With PET-OMAD-S (machine-learned potential), we obtain for a neutral interstitial hydrogen atom in Zr₂TiPdNi₃As₄ [P1, no. 1] (33-atom cell, from the pure elements) a defect formation enthalpy ΔHf of 0.32 eV.